{"compound": "magnesium zinc oxide Mg₅ZnO₆", "space_group": "C2/m, #12", "system": "(001) biaxial strain, ε = +2%", "method": "rigid-ion Morse (force field)", "strain energy Es [meV/atom]": 7.875, "mean biaxial stress (tension positive) [GPa]": 6.478}
{"compound": "Cd2TeSe", "space_group": "P-4m2", "system": "-4.5% biaxial strain in the (001) plane, other dimensions held", "method": "PBEsol+D3(BJ)", "strain energy Es [meV/atom]": 48.15, "mean biaxial stress (tension positive) [GPa]": -6.248}
{"compound": "Mo₃P (trimolybdenum phosphide)", "space_group": "I4̄2m, #121", "system": "-0.75% uniaxial deformation along [001]", "method": "r2SCAN+D3(BJ)-ATM", "remark": "doubtful: it includes the strain energy of another functional's geometry", "strain energy Es [meV/atom]": 1.189}
{"compound": "scheelite-type zirconium silicate", "system": "(001) biaxial strain, ε = +1%", "method": "PBE", "strain energy Es [meV/atom]": 2.641, "mean biaxial stress (tension positive) [GPa]": 4.447}
{"compound": "AgCu₅Sn₂ intermetallic", "space_group": "Pmm2, #25", "system": "(001) biaxial strain, ε = -1.6%", "method": "PBEsol", "remark": "doubtful: the k-mesh, or the interpolation on it, may be too coarse", "strain energy Es [meV/atom]": 3.063}
{"compound": "C₄HfSi₂Ti", "space_group": "P3m1, #156", "system": "(0001) biaxial strain, ε = -1.5%", "method": "PET-OMAD-S (machine-learned potential)", "strain energy Es [meV/atom]": 5.875, "mean biaxial stress (tension positive) [GPa]": -5.317}
{"compound": "vanadium niobium oxide VNbO₄", "space_group": "Cmmm, #65", "system": "(010) biaxial strain, ε = +1%", "method": "CHGNet 0.3.0 (machine-learned potential)", "strain energy Es [meV/atom]": 2.703, "mean biaxial stress (tension positive) [GPa]": 3.543}
{"compound": "SrCaTi2O6", "space_group": "I-42m", "system": "-3.6% biaxial strain in the (001) plane, other dimensions held", "method": "rigid-ion Morse (force field)", "strain energy Es [meV/atom]": 39.94, "mean biaxial stress (tension positive) [GPa]": -16.69}
{"compound": "SnGeO4", "space_group": "Cmmm", "system": "+3% uniaxial strain along [001], other dimensions held", "method": "WC", "remark": "doubtful: it includes the strain energy of another functional's geometry", "strain energy Es [meV/atom]": 25.67}
{"compound": "Bi₂O₂Se (bismuth oxyselenide)", "space_group": "I4/mmm, #139", "system": "-1.5% uniaxial deformation along [001]", "method": "PBEsol", "strain energy Es [meV/atom]": 1.553, "uniaxial normal stress (compression negative) [GPa]": -1.659}
{"compound": "Si₂N₂O (disilicon dinitride oxide)", "space_group": "Cmc2₁, #36", "system": "+2.4% uniaxial deformation along [010]", "method": "PET-OMat-S (machine-learned potential)", "strain energy Es [meV/atom]": 4.872, "uniaxial normal stress (compression negative) [GPa]": 5.294}
{"compound": "Fe₂CoNi intermetallic", "space_group": "P4/mmm, #123", "system": "+2% biaxial (001) strain at constant perpendicular cell length", "method": "PET-OMat-S (machine-learned potential)", "strain energy Es [meV/atom]": 10.52, "mean biaxial stress (tension positive) [GPa]": 7.122}